Computed values

Calculations on Be on In's site next to P on In's site in zinc-blende InP (space group F-43m) (charge 0, Cs symmetry) with HSE06 at r2SCAN's lattice (remark: further local modes may be missing) yield an average Be–P bond length (3 bonds of the defect Be, 64-site supercell, single k-point) of 2.253 Å and a mean P–P distance (defect P to 3 neighbours, 64-site cell, 1 k-point) of 2.290 Å. Calculations on a phosphorus dopant on an oxygen site in rutile GeO$_{2}$ (space group P4$_{2}$/mnm, No. 136) with DD-RSH-CAM yield a nearest-neighbour distance d$_{NN}$ of P (neighbour: O), charge +7 of 1.52 Å and a displacement of P from the lattice site in charge state +7 of 1.68 Å.